DFT results

According to PBEsol on HSE06 geometries, carbon replacing silicon paired with the silicon vacancy in quartz (silica) (P3221, #154) (charge -3, spin 1/2, about C1 symmetry, nucleus: O with 2 Si at 1.60 to 1.62 Å, part of the defect, 3.67 Å from the atom with the most spin) (remark: HSE06, which gave the structure, may spread the hole too far) has an isotropic ¹⁷O HFCC of 0.05 MHz, a ¹⁷O dipolar hyperfine coupling T (A∥ = a_iso + 2T) of -0.17 MHz, an electric quadrupole interaction constant eQV_zz/h of O-17 of -5.46 MHz and a Voronoi spin population of the atom of 0.000 electrons. According to r²SCAN, an O atom (bonded to 1 In, 1 Ga and 1 Zn; 3.12 Å from the defect) at an O vacancy (charge 0; the missing O was bonded to 2 In, 1 Ga and 1 Zn; nearest metals Ga at 1.6 Å, Zn at 1.7 Å, In at 2.5 Å, In at 3.2 Å and Ga at 3.8 Å) in a-InGaZnO4 at a low density of 5.24 g/cm³ (remark: such values missed their lab check; a learned potential made the glass) has an electric quadrupole coupling constant C_Q of the O-17 nucleus of 5.12 MHz and a η (EFG) of 0.60.